First-principles data

Ga2PBi in I-42d, (110) surface plane, 4.2 Å thick film by SCAN (remark: doubtful: it includes the strain energy of another functional's geometry) => surface energy γ 0.48 J/m2
BaY3Ru in Pmma, (001) surface, 19.9 Å film by PET-MAD-S 1.6 (machine-learned potential) => surface energy γ 0.55 J/m2
TaPt4 in I4/m, (101) surface plane, 13.3 Å thick film by EAM (force field) => surface energy γ 2.23 J/m2
Ta3W in R-3m, (0001) surface, 3.8 Å film by DFT-HSE06 (remark: doubtful: it includes the strain energy of another functional's geometry) => surface energy γ 3.08 J/m2